InMoO4F (space group C2/m), at 3 GPa by PBEsol → volume 14.9 Å³ per atom
TaAgZn2 (space group P4mm) by HSE12 → calculated band gap 0.00 eV
Ru₂Si₃ (space group I4/mmm, no. 139) by r²SCAN → density of states within about 0.2 eV of the Fermi level 0.399 states/eV per atom, spin polarisation near the Fermi level -12.06 %, largest spin moment on one atom 0.598 μB, Drude plasma energy (mean over directions) 4.676 eV, Drude plasma energy (in the basal plane) 4.946 eV, Drude plasma energy (along c) 4.084 eV
beta-GaSe (space group P63/mmc), +2% biaxial strain in the (10-10) plane by r2SCAN+D3(BJ) → energy relative to the unstrained cell 4.048 meV/atom, mean in-plane stress, positive in tension 1.251 GPa